First-principles data

α-cristobalite SiO2(101) with a single-silanol density of 4.9 nm⁻², reaction O-AlBr2* + NH3 → O-AlBr(NH2)* + HBr (co-reactant's ligand exchange; following O-H* + AlBr3 → O-AlBr2* + HBr; the grafted Al is bonded to one O and one OH of the surface), periodic cell with a 1.63 nm² cross section; r²SCAN+rVV10 (remark: the saddle covers only part of the step; the saddle may be that of another motion; so low a frequency is only rough); lower bound on the transition state's imaginary frequency 54 cm-1